Simulation summary

Compound; Space group; System; Functional; Remark; Result
bixbyite yttrium(III) oxide; Ia3̄; interstitial gold (Auᵢ) diffusion, singly negative; DFT-HSE06; -; migration barrier in all three dimensions 1.66 eV
HfSiO4; I41/amd; H migration by the interstitial mechanism, zircon-type, charge -1; DFT-HSE06; -; migration barrier in all three dimensions 0.45 eV
Ag; Fm-3m; Ag migration by the interstitial mechanism, path: the easiest; r2SCAN on a learned potential's paths; -; diffusion energy barrier 0.03 eV
GaAs (gallium(III) arsenide); -; gallium-vacancy-assisted migration of gallium-site calcium, net charge -4; DFT-r2SCAN; "The guest and the vacancy have formal charges of one sign, so they may repel, and be kept together only by the definition; The r2SCAN search in 216 sites also met a path whose top is at only about 1.9 eV; The lowest form's or the saddle's largest moves, in the smaller cell and then in HSE06, add up to over 0.8 Å, so HSE06's value is less sure"; migration barrier in all three dimensions 2.14 eV